At the LAK with a full core hole on r2SCAN geometries level, an O atom (neighbours Zn at 1.89 Å (which has 4 O), Zn at 1.97 Å (5 O), In at 2.09 Å (6 O)) in non-crystalline InGaZnO4 formed by cooling at 270 kelvin per picosecond (sample 2, generated by quenching, no defect introduced, smeared by 1 eV, energy axis anchored to the peak position measured for ZnO) (remark: such values missed their lab check; a learned potential made the glass) shows an onset energy of the oxygen K-edge NEXAFS spectrum at the 0.25 Mb level of 531.28 eV, an absorption-weighted mean photon energy ⟨E⟩ at the O K edge from 528 to 548 eV of 538.49 eV, an O K-edge XAS peak position (1st of 3 peaks) of 533.7 eV, an O K-edge XAS peak position (peak 2 of 3) of 538.2 eV and an E_peak (O K-edge absorption, peak 3 of 3) of 544.7 eV.